DFT results

osmium (Os) [P6_3/mmc, No. 194], freestanding 3.01 nm thick membrane with (11-20) surface orientation, made, 22-layer slab at 300 K, current in the [1-100] direction
functional: PBEsol on rescaled r²SCAN geometries
remark: not checked against measurements; functionals differ widely on its moments
width-normalized ballistic conductance: 25.8 G₀/nm
specific ballistic conductance Gb/A: 0.665 ×10¹⁵ S/m²
Sharvin conductance per unit area relative to the bulk value: 0.586
CRTA conductivity divided by the bulk value at identical τ: 0.253

O_i defect in amorphous Ga-Zn oxide, cation ratio Ga:Zn = 2:1
functional: HSE06 (relaxed in HSE06)
remark: a learned potential made the glass; not checked against measurements; a lower hop is often missed
standard deviation over sites of the lowest single-hop barrier (charge -2, the spare oxide ion moves on): 0.39 eV

cleavage of the Si-N bond in Si(NH2)3-N(SiH3)2 (Si3N4 cluster model) by aqueous HF in the presence of H3PO4, associative reaction path, 1 M etchant as a preformed complex, 3 added explicit waters
functional: B3LYP-D4/C-PCM
remark: this method missed its lab check; probably overstates the barrier, as another protonated group would leave first; rough, as its top isn't a saddle; ωB97M-V's Si-N barriers are far below those from measured etch rates
G(top) − G(bottom) at 25 °C for the two points that set the ωB97M-V barrier: 93.5 kJ mol⁻¹

the aqueous oxidation of the Si-H bond of Si(SiH3)3-H (a cluster model of silicon) by H2O2, 1 further explicit water, etchant at 1 mol/L, multistep oxidation
functional: r²SCAN-D4/SMD//B3LYP-D4
remark: this method missed its lab check; the change with temperature is unreliable
log10 k (Eyring, per bond, k in s⁻¹, 80 °C, 1 M etchant): -8.9